First-principles data

Q: What does PBEsol on HSE06 geometries give for Be(Si)-Mg(Si) in 4H-SiC (4H polytype, charge -1, spin 1/2, on the hexagonal site of Si and the hexagonal site of Si, about C1 symmetry, nucleus: Si with 4 C at 1.84 to 1.91 Å, 1.87 Å from the atom with the most spin) (remark: may be spin-contaminated; the isotropic part lacks core polarization)?
A: The isotropic ²⁹Si hyperfine coupling a is 16.4 MHz and the axial ²⁹Si hyperfine coupling b (A∥ = a + 2b) is -1.66 MHz.

Q: What does r²SCAN on HSE06 geometries give for Re(Si) in zinc-blende Si0.5Ge0.5 in F-43m (an ordered alloy, charge 0, spin 1/2, about D2d symmetry, nucleus: Si with 4 Ge at 2.40 Å, 7.86 Å from the atom with the most spin, mean of 8 alike) (remark: the isotropic part lacks core polarization)?
A: The isotropic ²⁹Si hyperfine coupling a is -1.64 MHz and the axial ²⁹Si hyperfine coupling b (A∥ = a + 2b) is -0.26 MHz.

Q: What does DD-PBE0 on HSE06 geometries give for Se(Si)-F(i) in c-Si (charge 0, spin 1/2, about Cs symmetry, nucleus: Si with 4 Si at 2.36 Å, 4.46 Å from the atom with the most spin, mean of 6 alike) (remark: probably depends on the cell's size; sensitive to the k-mesh; the isotropic part lacks core polarization)?
A: The isotropic ²⁹Si hyperfine coupling a is -19.5 MHz and the axial ²⁹Si hyperfine coupling b (A∥ = a + 2b) is -0.11 MHz.

Task: estimate the DD-PBE0 on HSE06 geometries result for P(Si)-Zr(Si) in low quartz (SiO2) (charge 0, spin 1/2, about C1 symmetry, nucleus: Si with 4 O at 1.61 to 1.63 Å, 3.02 Å from the atom with the most spin) (remark: this charge is never the stable one; the isotropic part lacks core polarization).
Answer: isotropic ²⁹Si hyperfine coupling a -26.3 MHz and axial ²⁹Si hyperfine coupling b (A∥ = a + 2b) -2.83 MHz